r²SCAN+rVV10 gives antipolar orthorhombic (Pbca) ZrO2 with Mg on 3.12% of the cation sites and Ta on 6.25% of the cation sites (stress-free, one quasi-random Zr29Ta2MgO64 cell) an average volume per cation of 33.36 Å³. r²SCAN+rVV10 gives ZnS, layered hexagonal, buckling suppressed by constraint, Cd dopant on 8.33% of cation sites (zero pressure, one Zn44Cd4S48 SQS) an average volume per cation of 39.77 Å³ and a unit-cell c/a ratio of 1.466. r²SCAN+rVV10 gives polar orthorhombic (Pca21) Hf0.5Zr0.5O2 with Sn on 6.25% of the cation sites ((001) film, +2% biaxial strain, Hf15Zr15Sn2O64 SQS cell, homogeneous polarization switching via Pbcm with O crossing the cation planes) an average volume per cation in the transition-state structure of 33.28 Å³ and a calculated band gap (at the transition state) of 3.9 eV. r²SCAN+rVV10 predicts that polar Pca2₁ Hf0.5Zr0.5O2 with cation-site Sc and anion-site H fractions of 3.12% and 1.56% respectively (stress-free boundary conditions, one quasirandom Zr16Hf15ScO63H simulation cell, whole-cell polarization switching that swaps polar and spacer layers) (remark: another path to the same state is lower) has an average volume per cation in the transition-state structure of 35.77 Å³ and a calculated band gap (at the transition state) of 4.8 eV. r²SCAN+rVV10 gives layered hexagonal phase of Al0.75Sc0.25N with silicon on 6.25% of the cation sites and a compensating cation-vacancy concentration of 2.08% of those sites, constrained to stay flat (lattice-matched in plane to wurtzite (0001), biaxially strained by 0%, one SQS supercell (Al32Sc12Si3N48)) an average volume per cation of 20.09 Å³, a unit-cell c/a ratio of 1.400 and a mean biaxial stress (tension positive) of -24.6 GPa. r²SCAN+rVV10 predicts that NaCl-type GaN with 4.17% Sr and 4.17% Sn substitution on the cation sublattice (zero pressure, one Ga44Sr2Sn2N48 SQS) has an average volume per cation of 19.64 Å³. r²SCAN+rVV10 gives halite-type ZnO with calcium replacing 41.7% of the host cations (zero pressure, one Zn28Ca20O48 SQS) an average volume per cation of 22.76 Å³. r²SCAN+rVV10 gives Mg-doped wurtzite AlN with 12.5% cation substitution and compensating N vacancies on 4.17% of N sites (zero pressure, single Al42Mg6N46 SQS realization, uniform (no nucleation or domain walls) switching through the layered hexagonal structure) an average volume per cation in the transition-state structure of 20.28 Å³, a c/a (TS) of 1.314 and a calculated band gap (at the transition state) of 0.4 eV. r²SCAN+rVV10 predicts that layered hexagonal (held flat) ZnO with Li on 8.33% of the cation sites and Sc on 8.33% of the cation sites (stress-free, one quasi-random Zn40Li4Sc4O48 cell) has an average volume per cation of 22.55 Å³ and a unit-cell c/a ratio of 1.298. r²SCAN+rVV10 predicts that rock salt AlN with P on 8.33% of the anion sites (fully relaxed Al48P4N44 supercell) has an average volume per cation of 17.84 Å³. r²SCAN+rVV10 predicts that wurtzite Al0.67Sc0.33N with Y on 16.7% of the cation sites ((0001) film at +1% biaxial strain, one quasi-random Al24Sc16Y8N48 cell, lowest unconstrained path found for polarization reversal in 48 formula units) has an average volume per cation in the transition-state structure of 25.07 Å³, a c/a (TS) of 1.425 and a calculated band gap (at the transition state) of 2.4 eV. r²SCAN+rVV10 predicts that (Li, Ta) co-doped layered hexagonal AlN with 16.7% Li and 16.7% Ta on the cation sites, layers held flat (zero pressure, one Al32Li8Ta8N48 SQS) has an average volume per cation of 20.82 Å³ and a unit-cell c/a ratio of 1.267.